Computed values

Q: What does rVV10 give for P substituting for Te (next to 3 Pd) in HfPdTe4 (P-3m1) (1 in 16)?
A: The density of states within about 0.4 eV of the Fermi level is 0.389 states/eV per atom.

Q: What does PBEsol+DMFT give for monoclinic TiRuO3 (P21/m, no. 11)?
A: The largest lasting moment of a d shell in the paramagnet is 0.036 μB and the largest instantaneous moment of a d shell is 1.172 μB.